Computed values

Within HSE06, Sc2RhZn (space group P4/mmm) is found to have an elastic constant C33 of 137.3 GPa, an elastic constant C44 of 68.78 GPa, a Poisson's ratio (Hill average) of 0.275, a longitudinal speed of sound in a polycrystal of 5.428 km/s, a transverse speed of sound in a polycrystal of 3.024 km/s and an elastic Debye temperature of 385.1 K.
the Ca-Rh-Mg compound Ca2Rh3Mg (space group R-3m) was studied in PBEsol, where its elastic constant C33 equals 158.1 GPa, its elastic constant C44 equals 26.88 GPa, its Poisson's ratio (Hill average) equals 0.347, its longitudinal speed of sound in a polycrystal equals 4.831 km/s, its transverse speed of sound in a polycrystal equals 2.339 km/s and its elastic Debye temperature equals 297.7 K.
barium gold gallium germanide (BaAu2GaGe) (space group I-4m2) was studied in PBEsol, where its elastic constant C33 equals 97.87 GPa, its elastic constant C44 equals 34.37 GPa, its Drude plasma energy (mean over directions) equals 5.064 eV, its Drude plasma energy (in the basal plane) equals 5.782 eV, its Drude plasma energy (along c) equals 3.175 eV and its resistivity times mean free path, ρλ (mean over directions) equals 14.04 10⁻¹⁶ Ω m².
Within PBEsol, RaPbSO6 (space group P312) is found to have an elastic constant C33 of 113.7 GPa, an elastic constant C44 of 32.16 GPa, a Poisson's ratio (Hill average) of 0.338, a longitudinal speed of sound in a polycrystal of 4.470 km/s, a transverse speed of sound in a polycrystal of 2.212 km/s and an elastic Debye temperature of 299.1 K.